r2SCAN+rVV10 gives the reaction RuCp2 → C10H9Ru* + H* (by C-H scission; RuCp2 = bis(cyclopentadienyl)ruthenium) at a full inhibitor layer of butanethiol (bound by BuSH → C4H9S* + ½ H2; 5.7 per nm²), less one molecule per cell, on bare Ru(0001) (1.57 nm² cell) (remark: not checked against measurements; an unconfirmed saddle) an ETS − E(separated reactants) of 0.65 eV, an activation barrier relative to the adsorbed state of 1.23 eV and an ETS(inhibited) − ETS(uninhibited), each at its best site of 2.73 eV.

r2SCAN+rVV10 predicts that the reaction [C4H9S]* + Ru(chd)(CO)3 → [C4H9S]Ru(chd)(CO)2* + CO (Ru(chd)(CO)3 = tricarbonyl(1,3-cyclohexadiene)ruthenium) at a full inhibitor layer of butanethiol (bound by BuSH → C4H9S* + ½ H2; 5.6 per nm²) on bare TiN(100) (1.78 nm² cell) (remark: not checked against measurements; from a constrained structure, not a true saddle; the reference layer relaxed to a lower form) has an ETS − E(separated reactants) of 5.19 eV.

ωB97M-V//r2SCAN+rVV10 predicts that the reaction [C2H2N3]* + Hf(NMe2)4 → NMe2* + [C2H2N3]Hf(NMe2)3 (Hf(NMe2)4 = tetrakis(dimethylamido)hafnium) at a full inhibitor layer of 1,2,4-triazole (bound by triazole + OH* → C2H2N3* + H2O; 3.4 per nm²) on amorphous SiO2 film surface with an areal OH density of 4.1/nm² (1.45 nm² cell) (remark: not checked against measurements; from a constrained structure, not a true saddle; one patch of a glass that a learned potential made; the slab has a lower form) has an ETS − E(separated reactants) of -0.46 eV and an activation barrier relative to the adsorbed state of 0.74 eV.

ωB97M-V//r2SCAN+rVV10 predicts that the reaction N-H* + HfCp(NMe2)3 → N-Hf(C5H5)(NMe2)2* + HNMe2 (HfCp(NMe2)3 = (cyclopentadienyl)tris(dimethylamido)hafnium) at a full inhibitor layer of butylamine (bound by BuNH2 → C4H11N*; 1.7 per nm²) on amorphous Si3N4 with 4.3 NH2 and 4.3 NH per nm² (1.16 nm² cell) (remark: not checked against measurements; an unconfirmed saddle; its edge-sharing tetrahedra may be unusually reactive; one patch of a glass that a learned potential made; the slab has a lower form) has an ETS − E(separated reactants) of -0.07 eV, an activation barrier relative to the adsorbed state of 1.18 eV and an ETS(inhibited) − ETS(uninhibited), each at its best site of 0.47 eV.

HSE06-D3(BJ)//r2SCAN+rVV10 gives the reaction OH* + BuCCH → C6H9* + H2O (BuCCH = 1-hexyne) on amorphous Al2O3 film surface with an areal OH density of 7.2/nm² (1.11 nm² cell) (remark: r2SCAN+rVV10 missed its lab check on barriers; one patch of a glass that a learned potential made; the slab has a lower form) an ETS − E(separated reactants) of 0.29 eV.

optB88-vdW//r2SCAN+rVV10 gives the reaction CoCp2 → C10H9Co* + H* (by C-H scission; CoCp2 = bis(cyclopentadienyl)cobalt) at a full inhibitor layer of acetylacetone (enol) (bound by Hacac → C5H7O2* + ½ H2; 2.7 per nm²) on bare Cu(111) (1.48 nm² cell) (remark: not checked against measurements; the inhibitors move aside, over an unknown barrier) an ETS − E(separated reactants) of 0.92 eV, an activation barrier relative to the adsorbed state of 1.83 eV, an ETS(inhibited) − ETS(uninhibited), each at its best site of 0.91 eV and a reaction energy from the separated reactants to the adsorbed products of -0.10 eV.

rev-vdW-DF2//r2SCAN+rVV10 gives the reaction [CH3S]* + Mo(CO)6 → [CH3S]Mo(CO)5* + CO at a full inhibitor layer of methanethiol (bound by MeSH → CH3S* + ½ H2; 8.1 per nm²) on bare W(110) slab (1.48 nm² cell) (remark: not checked against measurements; a higher saddle may lie on the way; from a constrained structure, not a true saddle) an ETS − E(separated reactants) of 2.78 eV and an activation barrier relative to the adsorbed state of 3.12 eV.